DFT results

According to harmonic transition-state theory on optB88-vdW//rev-vdW-DF2, the elementary step CH3CH(CH3)CH(CH3)CH3* → CH3CH(CH3)C(CH3)CH3* + H* at the Al/Ru-terminated (110) surface of RuAl (remark: the same calculation in rev-vdW-DF2 missed its lab check on barriers) has a log10 of the forward rate constant in s⁻¹ at 200 °C of 2.5, a log10 of the forward rate constant in s⁻¹ at 300 °C of 4.3, a log10 of the forward rate constant in s⁻¹ at 400 °C of 5.5, a log10(k_rev/s⁻¹) at 300 °C, per site at unit coverages of 7.5 and a log10 of the reaction probability per gas-surface collision at 300 °C of -4.7.

At the harmonic transition-state theory on RPBE//rev-vdW-DF2 level, on Mo(110), the step Mo(cyclo-CCHCHCHCHCH)(a) → Mo(a) + cyclo-CCHCHCHCHCH(a) (remark: an adsorbate's ring lies on the surface, and has nearly left its metal) shows a log10 of the forward rate constant in s⁻¹ at 200 °C of 7.4, a log10 of the forward rate constant in s⁻¹ at 300 °C of 8.4 and a log10 of the forward rate constant in s⁻¹ at 400 °C of 9.1.

At the harmonic transition-state theory on r²SCAN+rVV10//rev-vdW-DF2 level, Al(N(CH3)2)Cl_ads → Al(N(CH3)2)_ads + Cl_ads on Al-terminated D023-ZrAl3(110) (remark: the same calculation in rev-vdW-DF2 missed its lab check on barriers) shows a log10 of the forward rate constant in s⁻¹ at 200 °C of 5.3, a log10 of the forward rate constant in s⁻¹ at 300 °C of 6.6, a log10 of the forward rate constant in s⁻¹ at 400 °C of 7.5 and a log10(k_rev/s⁻¹) at 300 °C, per site at unit coverages of 10.5.

At the harmonic transition-state theory on optB88-vdW//rev-vdW-DF2 level, the reaction Al(N(CH3)2)3* → Al(N(CH3)2)2* + N(CH3)2* on Al/Ni-terminated NiAl(110) precovered with 2.4 acac per nm² (1.64 nm² cell, acac: acetylacetonate) (remark: the same calculation in rev-vdW-DF2 missed its lab check on clean surfaces' barriers; may be too fast, as any rise to the separated fragments isn't counted) shows a log10 of the forward rate constant in s⁻¹ at 200 °C of 4.4, a log10 of the forward rate constant in s⁻¹ at 300 °C of 5.9, a log10 of the forward rate constant in s⁻¹ at 400 °C of 6.9 and a log10 of the reactive uptake coefficient at 300 °C, excluding site blocking by the layer of -9.9.

At the harmonic transition-state theory on optB88-vdW//rev-vdW-DF2 level, acac ligand detachment from Ir(acac)3* to give Ir(acac)2* + acac* on Ir(111) with Zn preadsorbed at 15.5 × 10¹⁴ atoms/cm² (1.61 nm² cell, acac: acetylacetonate) (remark: the same calculation in rev-vdW-DF2 missed its lab check on clean surfaces' barriers; may be too fast, as any rise to the separated fragments isn't counted) shows a log10 of the forward rate constant in s⁻¹ at 200 °C of -7.7, a log10 of the forward rate constant in s⁻¹ at 300 °C of -4.3, a log10 of the forward rate constant in s⁻¹ at 400 °C of -1.9 and a log10 of the reaction probability per gas-surface collision at 300 °C of -16.9.

At the harmonic transition-state theory on r²SCAN+rVV10//rev-vdW-DF2 level, Rh(hfac)(CO)2* → Rh(CF3C(O)CC(CF3)O)(CO)2* + H* on Rh(111) with 7.6 O atoms nm⁻² preadsorbed (1.57 nm² cell, hfac: hexafluoroacetylacetonate) (remark: the same calculation in rev-vdW-DF2 missed its lab check on clean surfaces' barriers; the layer rearranges into a higher form than its reference, and a lower one may exist; the layer has a lower arrangement that the search missed; the barrier may be too high, as the path starts above the reactants' lowest state; the surface itself rearranges; the search may have missed a lower arrangement of the layer; the slab's lower magnetic state isn't used; may be too fast, as any rise to the separated fragments isn't counted) shows a log10 of the forward rate constant in s⁻¹ at 200 °C of -11.1, a log10 of the forward rate constant in s⁻¹ at 300 °C of -7.0 and a log10 of the forward rate constant in s⁻¹ at 400 °C of -4.1.

At the harmonic transition-state theory on optB88-vdW//rev-vdW-DF2 level, the reaction Ru(C2H5)Cp(CO)2* → Ru(C2H5)(CO)2* + (Cp)* on Ru(0001) precovered with 7.5 NH per nm² (1.59 nm² cell) (remark: the same calculation in rev-vdW-DF2 missed its lab check on clean surfaces' barriers; the layer has a lower arrangement that the search missed; may be too fast, as any rise to the separated fragments isn't counted) shows a log10 of the forward rate constant in s⁻¹ at 200 °C of -3.0, a log10 of the forward rate constant in s⁻¹ at 300 °C of 0.2 and a log10 of the forward rate constant in s⁻¹ at 400 °C of 2.5.

At the harmonic transition-state theory on r²SCAN+rVV10//rev-vdW-DF2 level, the reaction AlCl3* → AlCl2* + Cl* on Al-terminated θ-CuAl2(001) precovered with 3.8 (Cp) per nm² (1.83 nm² cell) (remark: the same calculation in rev-vdW-DF2 missed its lab check on clean surfaces' barriers; the surface itself rearranges; the layer rearranges into a higher form than its reference, and a lower one may exist; the search may have missed a lower arrangement of the layer; only an estimate, as no saddle converged; may be too fast, as any rise to the separated fragments isn't counted) shows a log10 of the forward rate constant in s⁻¹ at 200 °C of -4.4, a log10 of the forward rate constant in s⁻¹ at 300 °C of -1.6 and a log10 of the forward rate constant in s⁻¹ at 400 °C of 0.4.

At the harmonic transition-state theory on r²SCAN+rVV10//rev-vdW-DF2 level, the reaction TiCpCl3* + Si* → TiCpCl2* + SiCl* on Si-terminated C54-TiSi2(111) precovered with 8.8 Si per nm² (1.82 nm² cell) (remark: the same calculation in rev-vdW-DF2 missed its lab check on clean surfaces' barriers; the saddle has no imaginary mode on a rigid slab; the surface itself rearranges; the search may have missed a lower arrangement of the layer; may be too fast, as any rise to the separated fragments isn't counted) shows a log10 of the forward rate coefficient in s⁻¹ per surface site at 200 °C, for unit coverages of the reactants of -2.1, a log10 of the forward rate coefficient in s⁻¹ per surface site at 300 °C, for unit coverages of the reactants of 0.2 and a log10 of the forward rate coefficient in s⁻¹ per surface site at 400 °C, for unit coverages of the reactants of 1.9.